DFT results

ZrF4(100) in the β phase, reaction Zr* + 4 F* + 2 Hacnac(g) → Zr vacancy + ZrF2(acnac)2(g) + 2 HF(g) (acnac = 4-iminopent-2-en-2-olate) at a top Zr atom (originally bonded to 6 F), 1.54 nm² supercell by rev-vdW-DF2//r2SCAN+rVV10 (remark: r2SCAN+rVV10 missed its lab check on which materials etch) => overall reaction energy per atom removed 2.67 eV
six-coordinated surface site of ScF3(100), reaction Sc* + 3 F* + 3 HNMe2(g) → Sc vacancy + Sc(NMe2)3(g) + 3 HF(g) at a top Sc atom (originally bonded to 6 F), 1.62 nm² supercell by ωB97M-V//r2SCAN+rVV10 (remark: r2SCAN+rVV10 missed its lab check on which materials etch; includes a rearrangement of the surface; the vacancy's form may be peculiar to r2SCAN+rVV10) => overall reaction energy per atom removed 8.72 eV
α-AlF3(11-20), reaction Al* + 3 F* + 2 CO(g) → Al vacancy + AlF3(CO)2(g) at a top Al atom (originally bonded to 5 F), 1.39 nm² cell by r2SCAN+rVV10 (remark: not checked against measurements) => overall reaction energy per atom removed 3.11 eV
LaCl3(10-10) surface, reaction La* + 3 Cl* + H2O(g) → La vacancy + LaCl2(OH)(g) + HCl(g) at a top La atom (originally bonded to 8 Cl), 1.96 nm² supercell by HSE06-D3(BJ)//r2SCAN+rVV10 (remark: r2SCAN+rVV10 missed its lab check on which materials etch) => overall reaction energy per atom removed 5.67 eV